ordered In0.625Ga0.375Te (I4/mmm, #139), neutral Ga-on-Te antisite defect (next to 1 Ga and 5 In), 32-atom cell, from the pure elements / OFR2 (remark: doubtful: it includes the strain energy of another functional's geometry) / defect formation energy: 1.11 eV
NaAlPb2O6 (R3), neutral Pb vacancy (site 1 of 2), 40-atom cell, from the pure elements / r²SCAN / defect formation energy: 8.14 eV
Sc2In2GaN5 (Immm), neutral N vacancy (next to 4 In and 2 Sc), 30-atom cell, from the pure elements / GGA-PBEsol / defect formation energy: 2.07 eV
zinc hexafluorotitanate (P-31c, #163), neutral missing Ti atom, 48-atom cell, from the pure elements / HSE (remark: doubtful: it includes the strain energy of another functional's geometry) / defect formation energy: 22.03 eV
Sr2RuRhSi2 (P-4m2, #115), neutral missing Si atom, 24-atom cell, from the pure elements / r²SCAN (remark: doubtful: it includes the strain energy of another functional's geometry) / defect formation energy: 3.51 eV
Nb4AlB (P4/mcc, #124), neutral missing Nb atom, 24-atom cell, from the pure elements / r²SCAN / defect formation energy: 4.12 eV
Cs2LuAgCl6 (Fm-3m, #225), neutral missing Lu atom, 40-atom cell, from the pure elements / MACE-MPA-0 (machine-learned potential) / defect formation energy: 9.12 eV
InGaAlN3 (P63mc), neutral In-on-Al antisite, 48-atom cell, from the pure elements / PET-OMat-S (machine-learned potential) / defect formation energy: 2.91 eV
La5IrGa2 (Pbam, #55), neutral missing La atom (next to 2 Ir), 32-atom cell, from the pure elements / GGA-PBEsol / defect formation energy: 1.91 eV
Ca2TiIr3 (P63/mmc, #194), neutral Ca-on-Ir antisite defect, 36-atom cell, from the pure elements / optB88-vdW (remark: doubtful: it includes the strain energy of another functional's geometry) / defect formation energy: 2.77 eV
ScCo2NiC (P4/mmm, #123), neutral Co-on-Sc antisite defect, 30-atom cell, from the pure elements / r²SCAN (remark: doubtful: it includes the strain energy of another functional's geometry) / defect formation energy: 2.13 eV
lanthanum aluminum germanide (P63/mmc, #194), neutral missing La atom (site 2 of 2), 48-atom cell, from the pure elements / optB88-vdW (remark: doubtful: it includes the strain energy of another functional's geometry) / defect formation energy: 2.77 eV
MgAu5Bi (P4/mmm, #123), neutral missing Au atom (10-fold site), 28-atom cell, from the pure elements / GGA-PBEsol / defect formation energy: 0.87 eV
InYAl2N4 (P3m1, #156), neutral Y-on-In antisite defect, under +3% of biaxial strain in the (0001) plane (on the ordered crystal's own axes), 32-atom cell, from the pure elements / LDA (remark: doubtful: it includes the strain energy of another functional's geometry) / defect formation energy: -3.18 eV
Mg2ScGe (P4/mmm), neutral Sc vacancy, 32-atom cell, from the pure elements / r²SCAN / defect formation energy: 1.31 eV
MnFe4Co2Ni (I4/mmm, #139), neutral missing Mn atom, 32-atom cell, from the pure elements / BEEF-vdW (remark: doubtful: it includes the strain energy of another functional's geometry) / defect formation energy: 1.23 eV
MgZn6O7 (R3m, #160), neutral missing O atom (site 5 of 7), 42-atom cell, from the pure elements / r2SCAN+D3(BJ) / defect formation energy: 4.16 eV
La6GeAs3S2 (P-1, #2), neutral missing As atom (site 1 of 2), 36-atom cell, from the pure elements / HSE (remark: doubtful: it includes the strain energy of another functional's geometry) / defect formation energy: 3.80 eV
RbFeGaF6 (P312), neutral F vacancy, 27-atom cell, from the pure elements / HSE (remark: doubtful: it includes the strain energy of another functional's geometry) / defect formation energy: 6.22 eV
Y6RuI10 (P-1), neutral I interstitial, 34-atom cell, from the pure elements / HSE (remark: doubtful: the cells may be in different spin or electronic states, so their differences needn't come from the stated change) / defect formation energy: -0.62 eV
RbCu2Br3 (Cmcm, #63), neutral missing Cu atom, 24-atom cell, from the pure elements / r²SCAN / defect formation energy: -0.03 eV
Sr2Pd2Zn3 (C2/m, #12), neutral B at an interstitial site, 28-atom cell, from the pure elements / r2SCAN+D3(BJ) / defect formation energy: 1.63 eV
Nb2CN (P3m1), neutral Nb vacancy (site 2 of 4), 32-atom cell, from the pure elements / r2SCAN+SOC / defect formation energy: 2.82 eV
BaFeSi3 (I4mm), neutral Fe vacancy, 25-atom cell, from the pure elements / TM (remark: doubtful: it includes the strain energy of another functional's geometry) / defect formation energy: -0.27 eV
Hf5Ga2N3 (R-3m), neutral Hf vacancy (site 3 of 3), 40-atom cell, from the pure elements / BEEF-vdW (remark: doubtful: it includes the strain energy of another functional's geometry) / defect formation energy: 2.39 eV
CdZnSeTe (I212121), neutral Zn vacancy, 32-atom cell, from the pure elements / GGA-PBEsol / defect formation energy: 2.53 eV
SnGe6Se3Te4 (Cm, #8), neutral missing Ge atom (site 4 of 6), 42-atom cell, from the pure elements / PET-OMat-S (machine-learned potential) (remark: doubtful: it includes the strain energy of another functional's geometry) / defect formation energy: -0.04 eV
Y2Zn3Ge (Fmmm, #69), neutral missing Y atom (next to 4 Ge and 8 Zn), 36-atom cell, from the pure elements / LDA (remark: doubtful: it includes the strain energy of another functional's geometry) / defect formation energy: 3.96 eV
Ba2SrMg (P4mm, #99), neutral missing Ba atom (12-fold site), 32-atom cell, from the pure elements / mBEEF / defect formation energy: 0.80 eV
Cu2HgSnS2Se2 (C2), neutral Hg vacancy, 32-atom cell, from the pure elements / GGA-PBEsol / defect formation energy: 1.08 eV
InAl5P4As2 (Pm, #6), neutral missing P atom (site 3 of 4), 24-atom cell, from the pure elements / PET-MAD-S 1.6 (machine-learned potential) / defect formation energy: 2.98 eV
BaIn2S2Se2 (Cccm), neutral Se vacancy, 28-atom cell, from the pure elements / r²SCAN / defect formation energy: 2.73 eV